a-ZrO2 on a-Al2O3, Al atom (bonded to 3 O at 1.79 to 1.84 Å and 1 Al at 2.62 Å; 1.5 Å from the defect's centre; 4.7 Å into the amorphous Al2O3 from the interface) at an O vacancy (charge 0; 5.2 Å into the amorphous Al2O3 from the interface) in a stack by HSE06 (remark: one small model of the interface) => ground-state intrinsic atomic orbital (IAO) charge on the aluminum atom 0.87 e
Ir(100) + 6.8 H/nm² (adsorbed on the bare surface), reaction H(g) → H(surface), 1.18 nm² supercell by rev-vdW-DF2//r²SCAN+rVV10 (remark: r2SCAN+rVV10 missed its lab check) => mean differential reaction energy over the range from zero to this coverage -3.08 eV
InPdSr (space group Pnma, orthorhombic), relaxed using the r2SCAN functional, b the shortest axis and c the longest by r²SCAN + SOC + Boltzmann transport with a constant relaxation time (remark: the same calculation in r2SCAN missed its lab check on Hall coefficients for a constant mean free path; so anisotropic that a polycrystal's value can lie far from the mean) => ordinary Hall effect (OHE) coefficient in a weak a-axis magnetic field at 295 K (negative for electrons) 2.93 ×10⁻¹⁰ m³/C, initial slope dρ_H/dB of the ordinary Hall resistivity for B ∥ b at 295 K (negative if electron-like) -1.20 ×10⁻¹⁰ m³/C, low-field ordinary Hall coefficient RH at 295 K for B ∥ c 2.22 ×10⁻¹⁰ m³/C, direction-averaged ordinary low-field Hall coefficient RH at 295 K (negative for electrons) 1.32 ×10⁻¹⁰ m³/C
Ga2S3 monolayer in the α-In2Se3 structural family, biaxial strain: +2%, starting geometry for relaxation: polar, metal coordination: 4 (bottom), 6 (top) by LDA (remark: not checked against measurements) => lattice parameter a 3.626 angstrom, distance between the top and bottom atomic planes 5.80 angstrom, height of the middle anion above the metals' mean 0.344 Å, 2D polarization Pz (+z upward, normal to the layers) -13.00 pC/m, step in the planar-averaged electrostatic potential, upper vacuum minus lower -1.468 V, mean in-plane 2D stress (positive if tensile) 2.85 N/m
amorphous Al2O3 surface with an F coverage of 7.2 nm⁻², ligand transfer F* + Sn(acac)2 → acac* + SnF(acac), which hands acac to a top Al atom (originally bonded to 2 O and 2 F), 1.11 nm² supercell by RPBE//r²SCAN+rVV10 (remark: not checked against measurements; one patch of a glass that a learned potential made; the surface is metastable, as it has a lower form) => initial-state adsorption energy E_ads (negative values indicate binding) -0.28 eV, energy of reaction between the separated reactants and the separated products -0.51 eV, reaction energy to the adsorbed products, referenced to the separated reactants, excluding desorption 0.00 eV, desorption energy of the gaseous reaction product -0.51 eV, energy of the separated products relative to the separated reactants, in the most stable surface configuration found -0.37 eV
Mn at the Σ9 symmetric tilt GB in fcc Cu with boundary plane (221) and tilt axis [1-10], Cu-site substitution, solute areal density 5.21 nm⁻² by LDA => local magnetic moment on the Mn solute 3.34 Bohr magnetons
Sn substituting for Al at the Σ3 (112)[1-10] symmetric tilt grain boundary in RuAl with the CsCl structure, most stable solute configuration, Γ = 1/0.87 atoms/nm² by r2SCAN (remark: the host has moments that may be an artifact) => shortest Sn–Ru interatomic distance involving the solute 2.63 angstrom, shortest Sn–Al interatomic distance involving the solute 3.04 angstrom, Bader charge of solute Sn 0.58 e, Voronoi cell volume of the Sn solute 14.7 Å³
gas-phase dissociative electron attachment e⁻ + AlMe3(CO) → AlMe3⁻ + CO by PBE0-D3(BJ)//ωB97X-D3(BJ) (remark: not checked against measurements) => minimum energy thermochemically required for the reaction at 0 K 0.35 eV